{"compound": "FePS", "space_group": "P21/c", "method": "r2SCAN", "magnetic moment [μB per atom]": 0.00}
{"compound": "AgCuF4", "space_group": "P2_1/c, monoclinic", "method": "r2SCAN+U", "magnetic moment [μB per atom]": 0.00}
{"compound": "BaGe2O5", "space_group": "Cmce", "method": "r2SCAN+rVV10", "magnetic moment [μB per atom]": 0.00}
{"compound": "Rh2SnAs", "space_group": "P2_1/c, monoclinic", "method": "r2SCAN", "magnetic moment [μB per atom]": 0.00}
{"compound": "Zr6MnBi2", "space_group": "P-62m, hexagonal", "method": "r2SCAN+rVV10", "magnetic moment [μB per atom]": 0.00}
{"compound": "Ti2VO4", "space_group": "Cmmm, orthorhombic", "method": "r2SCAN+U", "magnetic moment [μB per atom]": 0.00}
{"compound": "Hf2TiN3", "space_group": "P-3m1, trigonal", "method": "r2SCAN", "magnetic moment [μB per atom]": 0.00}
{"compound": "TbScO3", "space_group": "Pnma, orthorhombic", "method": "HSE06", "remark": "4f moments left out", "magnetic moment [μB per atom]": 0.00}
{"compound": "CuMg2V2O8", "space_group": "P-1, triclinic", "method": "r2SCAN+U", "magnetic moment [μB per atom]": 0.00}
{"compound": "MgGa2SnN4", "space_group": "I-42m, tetragonal", "method": "rev-vdW-DF2", "magnetic moment [μB per atom]": 0.00}
{"compound": "TeSeCl", "space_group": "C2/m", "method": "r2SCAN+rVV10", "magnetic moment [μB per atom]": 0.00}
{"compound": "kappa-phase Zr9Mo4B", "method": "r2SCAN", "magnetic moment [μB per atom]": 0.00}
{"compound": "TiAl2", "space_group": "I41/amd", "method": "r2SCAN", "magnetic moment [μB per atom]": 0.00}
{"compound": "Li3YS3", "space_group": "R-3, rhombohedral", "method": "r2SCAN", "magnetic moment [μB per atom]": 0.00}
{"compound": "In2SnSe4", "space_group": "C2/m, monoclinic", "method": "rev-vdW-DF2", "magnetic moment [μB per atom]": 0.00}
{"compound": "Ti2TaSn", "space_group": "Cmcm, orthorhombic", "method": "r2SCAN", "magnetic moment [μB per atom]": 0.00}